compound  system  method  remark  areal density of contacts from the film's Zr to the electrode's W [per nm²]  shortest length of contacts from the film's Zr to the electrode's W [Å]  mean length of contacts from the film's Zr to the electrode's W [Å]
ferroelectric Pca2_1 ZrO2(001) film sandwiched between W(110) electrodes under short-circuit conditions  8 cation planes thick, bcc W strained to fit the film, abrupt single-domain model, polarization counted from cubic fluorite, with 1/2 H added for each outermost cation at its top interface, polarized toward the top interface, at the interface that the polarization points toward  r2SCAN+rVV10  not checked against measurements  27.5  2.85  3.27